- Mg₂HgZnO₄ [P4/mmm], V_O⁰ (next to 2 Hg and 4 Mg), 32 atoms per supercell: r2SCAN mean density of states in a window of roughly ±0.4 eV centred on EF 0.002 states/eV per atom
- CsNa₄Ba [P6̄m2]: PBE mean density of states in a window of roughly ±0.4 eV centred on EF 0.760 states/eV per atom
- ordered W₀.₅Mo₀.₅Te₂ [Pmn2₁]: PBE+D3(BJ) mean density of states in a window of roughly ±0.4 eV centred on EF 0.333 states/eV per atom
- HfPtSe₂Te₂, ultrathin sheet: r2SCAN mean density of states in a window of roughly ±0.4 eV centred on EF 0.172 states/eV per atom
- TaW₃Si₈ [Fmmm], Al_Si (next to 5 Si and 5 W), on 1 of 16 sublattice sites: r2SCAN mean density of states in a window of roughly ±0.4 eV centred on EF 0.237 states/eV per atom
- YNiC₂ [Amm2]: r2SCAN mean density of states in a window of roughly ±0.4 eV centred on EF 0.286 states/eV per atom
- Mn₃Co₃Sn₂ [Amm2], Ti_Mn (site 1 of 2), x_Ti = 8.33%: r2SCAN (remark: doubtful) mean density of states in a window of roughly ±0.4 eV centred on EF 0.623 states/eV per atom, DOS spin polarization near EF -33.08 %, total spin magnetic moment of the cell 55.47 μB, max. atomic spin moment ms 3.372 μB
- TaCoW₂ [F4̄3m], V_W⁰ (next to 4 Co and 4 W), 32 atoms per supercell: LDA (remark: not the ground state) mean density of states in a window of roughly ±0.4 eV centred on EF 0.907 states/eV per atom, DOS spin polarization near EF -2.14 %, total spin magnetic moment of the cell 7.711 μB, max. atomic spin moment ms 1.055 μB
- Ge₂SiC [P3m1], Sb_Ge (next to 1 C), on 1 of 18 sublattice sites: LDA mean density of states in a window of roughly ±0.4 eV centred on EF 0.175 states/eV per atom
- Cu [Fm-3m]: r2SCAN mean density of states in a window of roughly ±0.4 eV centred on EF 0.273 states/eV per atom
- Co₂Sb [P4/nmm]: PBEsol mean density of states in a window of roughly ±0.4 eV centred on EF 1.345 states/eV per atom, DOS spin polarization near EF -42.85 %, max. atomic spin moment ms 0.949 μB
- Ag₅CuSn₂ [Pm], Au_Ag (site 3 of 5), x_Au = 5%: PBE mean density of states in a window of roughly ±0.4 eV centred on EF 0.264 states/eV per atom